Computed values

[PBE+D3(BJ)] Hf2N2IBr, isolated sheet, bilayer, 0° twist, I atop Br: binding energy of the two layers = 0.253 J/m²
[r²SCAN+D3(BJ)] SnSSe, isolated sheet, bilayer, one layer rotated by 180°, S directly above S: binding energy of the two layers = 0.270 J/m²
[rev-vdW-DF2] molybdenum ditelluride (MoTe2), isolated sheet, bilayer, parallel stacking, Te above a hollow site (remark: doubtful): binding energy of the two layers = 0.321 J/m²
[PBE+D3(BJ)] ZnSnSe2, isolated sheet, 2L, parallel orientation, Se eclipsing Se: binding energy of the two layers = 0.208 J/m²
[PET-MAD-S 1.6+D3(BJ) (machine-learned potential)] platinum(IV) sulfide (PtS2), isolated sheet, bilayer, 0° twist, S atop Pt: binding energy of the two layers = 0.457 J/m²
[PBE+D3(BJ)] Ga2SeS, sheet, two layers, turned 180°, S over Se: binding energy of the two layers = 0.196 J/m²
[rev-vdW-DF2] BiSnSbS4, isolated sheet, 2L, parallel orientation, S eclipsing S: binding energy of the two layers = 0.169 J/m²
[PET-OMAD-S+D3(BJ) (machine-learned potential)] BiSbTe3, isolated sheet, bilayer, 180° twist, Te above subsurface Te: binding energy of the two layers = 0.676 J/m²